DFT results

Q: What does r2SCAN-D4//ωB97X-D3(BJ) give for gaseous MoCp (name: (cyclopentadienyl)molybdenum)?
A: The sextet-to-doublet electronic energy change is 0.47 eV and the electronic energy of the S = 3/2 state relative to the S = 5/2 state is 0.31 eV.